bare (111)-oriented Ir, band of the Ir-C stretch of CH3 bonded to Al and Ir (one mode per cell) at the reacting site before the step Cl* + AlMe2* → AlMe2Cl (earlier: AlMe2Cl monomer dissociates at its bond to Cl), in-plane cell area of 1.0 nm²
functional: r²SCAN+rVV10
remark: such values missed their lab check in r2SCAN+rVV10
ω_harm: 450 cm⁻¹
harmonic freq. (deuterated, H → D): 414 cm⁻¹

α-cristobalite SiO2(101) at a coverage of 4.9 NH2 nm⁻², band of the rock of CH3 bonded to C (mixed with the rock of CH2 bonded to C and N; the 3rd highest in wavenumber of 3 such; 2 modes per cell) at the reacting site after the step N-H* + Hf(NEtMe)4 → N-Hf(NEtMe)3* + HNEtMe, in-plane cell area of 1.6 nm²
functional: r²SCAN+rVV10
remark: such values missed their lab check in r2SCAN+rVV10; one of several forms of this termination; the product may have lower forms
mean harmonic wavenumber weighted by IR intensity: 793 cm⁻¹
harmonic freq. (deuterated, H → D): 585 cm⁻¹

(0001) surface of β-Si3N4 bearing 6.0 NH2 and 6.0 NH per square nanometer, band of the twist of CH2 bonded to C and N (mixed with the rock of CH3 bonded to C; one mode per cell) at the reacting site after the step N-Hf(NH2)(NEtMe)2* + NH3 → N-Hf(NH2)2(NEtMe)* + HNEtMe (earlier: Hf(NEtMe)4 binds at N-H and loses NEtMe as HNEtMe, then NH3 replaces the grafted group's NEtMe with NH2, releasing HNEtMe), in-plane cell area of 1.5 nm²
functional: r²SCAN+rVV10
remark: such values missed their lab check in r2SCAN+rVV10; the product may have lower forms
ω_harm: 1292 cm⁻¹

4H-carborundum, Mg_Si–O_i complex, 4H polytype, charge +1, Cs symmetry, local vibrational mode: the only one, mainly a stretch of C-O
functional: r2SCAN
harmonic vibrational wavenumber: 1256 cm⁻¹
harmonic LVM frequency with the defect's ¹⁶O replaced by ¹⁸O: 1229 cm⁻¹
harmonic wavenumber for ¹²C → ¹³C isotopic substitution at a site 1.33 Å from the O atom of the defect: 1229 cm⁻¹